At the ωB97X-D3(BJ) level, gaseous AsMe2(SMe)⁻ (doublet, anion of: (methanethiolato)dimethylarsine) (remark: the ion is at best metastable) shows a As-C distance (center to ligand) of 1.974 Å, a As-S distance of 2.852 Å, a C-As-C angle of 96 degrees, a smallest C-As-S angle of 85 degrees and a largest C-As-S angle of 89 degrees.
According to PBE0-D3(BJ), gaseous As(vinyl)3 has a As-C distance (centre to ligand) of 1.943 Å, an intrinsic atomic orbital charge on the central As of 0.57 e and a Bader charge on the central As of 0.98 e.
At the PBE0-D3(BJ) level, gaseous AsEt2 shows a As-C distance (centre to ligand) of 1.972 Å, an intrinsic atomic orbital charge on the central As of 0.30 e and a Bader charge on the central As of 0.54 e.
According to PBE0-D3(BJ), gaseous As(nPr)Cl2 has a As-C distance (centre to ligand) of 1.960 Å, a As-Cl distance (centre to ligand) of 2.186 Å, an intrinsic atomic orbital charge on the central As of 0.73 e and a Bader charge on the central As of 1.19 e.
At the ωB97X-D3(BJ) level, gaseous AsMe3⁺ (doublet, cation of: trimethylarsine) shows a As-C distance (center to ligand) of 1.910 Å and a C-As-C angle of 111 degrees.
According to ωB97X-D3(BJ), gaseous As(CF3)2⁻ (singlet, anion of: bis(trifluoromethyl)arsenic) has a As-C distance (center to ligand) of 1.991 Å and a C-As-C angle of 94 degrees.